First-principles data

## m-zirconium(IV) oxide, (C_O + Si_Zr) complex, charge -1, spin 1/2, on the O site with 4 Zr at a mean 2.21 Å, about C1 symmetry, nucleus: Zr with 6 O at 2.03 to 2.35 Å and 1 C at 2.35 Å, 2.35 Å from the atom with the most spin
PBEsol on HSE06 geometries results
remark: this charge is never the stable one; the isotropic part lacks core polarization
axial ⁹¹Zr hyperfine coupling b (A∥ = a + 2b): -3.68 MHz